Simulation summary

crystal, space group, case, method, result
UPt2In, I4/mmm, -, MACE-MPA-0 (machine-learned potential), polycrystalline shear modulus in the Voigt-Reuss-Hill approximation 30.22 GPa; modulus of elasticity (Hill average) 83.85 GPa; νH 0.388; longitudinal wave velocity of the polycrystalline aggregate 3.271 km/s; transverse elastic wave velocity in the polycrystal 1.402 km/s; Debye temperature from elastic constants 173.6 K
La3Cu, P4/mmm, -, PET-OMat-S (machine-learned potential), polycrystalline shear modulus in the Voigt-Reuss-Hill approximation 17.33 GPa; modulus of elasticity (Hill average) 43.77 GPa; ΔE relative to Pnma 8.30 meV per atom; νH 0.263; longitudinal wave velocity of the polycrystalline aggregate 2.861 km/s; transverse elastic wave velocity in the polycrystal 1.622 km/s
MnNbPd₆, P4/mmm, pressure: 10 GPa, SevenNet-l3i5 (machine-learned potential), polycrystalline shear modulus in the Voigt-Reuss-Hill approximation 75.00 GPa; modulus of elasticity (Hill average) 200.4 GPa; elastic stiffness c11 269.4 GPa; elastic stiffness c12 161.1 GPa; elastic stiffness c13 171.7 GPa; elastic stiffness c33 292.3 GPa
Ag₂Sn₃Sr, P6/mmm, -, PET-OMat-S (machine-learned potential), polycrystalline shear modulus in the Voigt-Reuss-Hill approximation 14.61 GPa; modulus of elasticity (Hill average) 39.72 GPa; elastic stiffness c11 64.90 GPa; elastic stiffness c12 37.28 GPa; elastic stiffness c13 28.20 GPa; elastic stiffness c33 113.2 GPa
C₁₀H₆N₂O₂, P1̄, -, PET-OMAD-S+D3(BJ) (machine-learned potential), polycrystalline shear modulus in the Voigt-Reuss-Hill approximation 5.46 GPa; modulus of elasticity (Hill average) 14.03 GPa; νH 0.284
MgPbSSe, P2/m, -, PET-OMAD-S (machine-learned potential), polycrystalline shear modulus in the Voigt-Reuss-Hill approximation 32.51 GPa; modulus of elasticity (Hill average) 82.72 GPa; νH 0.272; longitudinal wave velocity of the polycrystalline aggregate 4.153 km/s; transverse elastic wave velocity in the polycrystal 2.323 km/s; Debye temperature from elastic constants 268.4 K
AlCo₆Ni, P4/mmm, -, MACE-MPA-0 (machine-learned potential), polycrystalline shear modulus in the Voigt-Reuss-Hill approximation 86.31 GPa; modulus of elasticity (Hill average) 224.4 GPa; elastic stiffness c11 259.0 GPa; elastic stiffness c12 149.1 GPa; elastic stiffness c13 157.6 GPa; elastic stiffness c33 239.2 GPa
O₇Sc₂Sn₂, Fd3̄m, -, SevenNet-l3i5 (machine-learned potential), polycrystalline shear modulus in the Voigt-Reuss-Hill approximation 81.46 GPa; modulus of elasticity (Hill average) 210.5 GPa; elastic stiffness c11 332.8 GPa; elastic stiffness c12 86.73 GPa; elastic stiffness c44 61.44 GPa; νH 0.292
Au₂FeMn₅N₂, I4/mmm, -, PET-OMat-S (machine-learned potential), polycrystalline shear modulus in the Voigt-Reuss-Hill approximation 56.63 GPa; modulus of elasticity (Hill average) 149.3 GPa; elastic stiffness c11 233.1 GPa; elastic stiffness c12 103.2 GPa; elastic stiffness c13 95.68 GPa; elastic stiffness c33 188.0 GPa
plutonium monosilicide (PuSi), Pnma, -, MACE-MPA-0 (machine-learned potential), polycrystalline shear modulus in the Voigt-Reuss-Hill approximation 26.51 GPa; modulus of elasticity (Hill average) 72.09 GPa; νH 0.360; longitudinal wave velocity of the polycrystalline aggregate 3.426 km/s; transverse elastic wave velocity in the polycrystal 1.603 km/s; Debye temperature from elastic constants 192.1 K
HfO₆TaY, P3̄1c, -, PBEsol, polycrystalline shear modulus in the Voigt-Reuss-Hill approximation 75.95 GPa; modulus of elasticity (Hill average) 196.8 GPa; elastic stiffness c11 322.4 GPa; elastic stiffness c12 152.7 GPa; elastic stiffness c13 106.6 GPa
CFN₂Sc, Cmcm, -, PBEsol, polycrystalline shear modulus in the Voigt-Reuss-Hill approximation 44.81 GPa; modulus of elasticity (Hill average) 112.0 GPa; νH 0.250; longitudinal wave velocity of the polycrystalline aggregate 6.346 km/s; transverse elastic wave velocity in the polycrystal 3.665 km/s